compound  system  theory  remark  result
monoclinic HfO2 (-111) surface after fluorination (18.3 × 10¹⁴ F atoms/cm²)  surface Hf atom (bonded to 3 O and 4 F, and to N of the adsorbate; 2.1 Å below the adsorbate-free surface's top heavy atom) beside intact adsorbed NH3, coverage = 0.76/nm2  PBEsol ΔSCF on r2SCAN+rVV10 geometries  its lab check passed, but had no case like this; the surface is metastable, as it has a lower form; a bond of the surface opens; less sure for a transition metal in a compound  ΔBE(Hf 4f7/2) vs. the substrate peak 0.98 eV
GaN (gallium nitride)  (Mn_{Ga}–F_{i}) defect complex, charge -1, spin 2, about Cs symmetry, nucleus: Ga with 4 N at 1.94 to 1.96 Å, 3.2 Å from the atom with the most spin  HSE06  -  ⁶⁹Ga nuclear quadrupole coupling eQV_zz/h -4.06 MHz; EFG asymmetry (Vxx − Vyy)/Vzz 0.64; site spin magnetisation (Voronoi-cell integration) 0.007 electrons; spin-up minus spin-down s occupation in the atom's PAW sphere 0.004 electrons; PAW-sphere p spin population of the atom 0.005 electrons
initially bare InP(110), after adsorbing 24.5 O per nm²  removal of one surface atom as InO(g), 1.47 nm² cell  RPBE//r2SCAN+rVV10  not checked against measurements; a rebuilt layer, which a real surface needn't reach; an upper bound  ΔE_removal at the most favorable site found, with any ligands drawn from the surface 3.77 eV
reaction Zr(CH3O)(MeCp)2(CH3)* → Zr(CH3O)(MeCp)(CH3)* + (MeCp)* on Si-terminated ZrSi2(021) (axes c < a < b)  -  harmonic transition-state theory on RPBE//rev-vdW-DF2  the saddle is mainly another motion than the bond's breaking  log10 of the rate constant of the forward reaction in s⁻¹ at 200 °C -14.6; log10 of the rate constant of the forward reaction in s⁻¹ at 300 °C -10.1; log10 of the rate constant of the forward reaction in s⁻¹ at 400 °C -6.8; log10 of the reverse rate coefficient in s⁻¹ per surface site at 300 °C, for unit coverages of the reacting species -8.5; base-10 logarithm of the reactive sticking coefficient at 300 °C -30.7